LaIrPdSb2 (P4/nmm)
functional: HSE06
remark: doubtful: it includes the strain energy of another functional's geometry
enthalpy of formation: -1.1 eV per atom

CdSbTe$_2$Cl (C2/m)
functional: r2SCAN
bulk modulus: 24 GPa

Ni$_3$Ti (P2$_1$/m)
functional: MACE-MPA-0 (machine-learned potential)
VRH shear modulus G: 71.82 GPa
VRH Young's modulus: 188.8 GPa
ν$_{VRH}$: 0.314
polycrystalline longitudinal sound velocity: 5.831 km/s
transverse sound velocity v$_t$ of the polycrystalline aggregate: 3.035 km/s
elastic Debye temperature θ$_D$: 442.6 K

AlZnHf$_2$ (Pmmm)
functional: PBEsol
mean density of states in a window of roughly ±0.2 eV centred on E$_F$: 0.694 states/eV per atom
mean Fermi speed: 3.549 10⁵ m/s